Computed values

Calculations on the gas-phase reaction Hf(NHMe)(NMe2)3 → Hf(NMe2)3 + NHMe with PBE0-D3(BJ) yield a Hf-N distance to the leaving ligand in the reactant of 2.036 Å, a total Wiberg-Mayer bond order to the leaving ligand of 1.00, a relaxed force constant of the bond that breaks of 299 N/m, a Bader charge on the leaving ligand in the reactant of -0.61 e and an electronic dissociation energy to unrelaxed fragments of 428 kJ/mol.